Simulation summary

L-Mg2NF, (001)-oriented surface, film thickness 10.0 Å by DFT-HSE06 -> E_vac − E_VBM 4.71 eV
triclinic scandium(III) telluride in P-1, #2, neutral Te-site vacancy (site 3 of 6), 40-atom host supercell by N12 -> theoretical largest gap near EF 0.402 eV, theoretical energy gap between occupied and unoccupied states 0.000 eV
tetragonal PtFr2H2 in I4/mmm, #139, (100)-oriented surface, film thickness 4.4 Å by r2SCAN+SOC -> electron affinity (EA) 0.96 eV
rhombohedral Ni4FeHf in R3m, #160 by HSE12s (remark: doubtful: the cell isn't fully relaxed) -> theoretical energy band gap 0.00 eV